Calculated properties

* ordered In0.75Ga0.25SeTe (P1): HSEsol conduction-band effective mass 0.22 m_e
* ReVWMoTe8 (Cm): r2SCAN+rVV10 conduction-band effective mass 1.04 m_e
* Ga4CdP4S (Cm): r2SCAN meta-GGA conduction-band effective mass 0.16 m_e
* SnMg3Se4 (I-42m): MS0 (remark: doubtful) conduction-band effective mass 0.59 m_e
* ordered Cs2Te0.5S0.5Se2 (Cm): DFT (PBEsol) conduction-band effective mass 0.53 m_e
* Sr3SeTe2 (Immm): DFT (PBEsol) (remark: doubtful) conduction-band effective mass 0.36 m_e
* Al3GaC3 (Pm): HLE16 conduction-band effective mass 0.30 m_e
* Zn2CdSTe2 (Imm2): r2SCAN+SOC conduction-band effective mass 0.12 m_e